{"formula": "ScGaN2", "sg": "P2/m", "case": "+2.4% biaxial strain in the (100) plane, other dimensions held", "xc": "DFT-r2SCAN", "energy relative to the unstrained cell [meV/atom]": 19.50, "mean in-plane stress, positive in tension [GPa]": 11.76}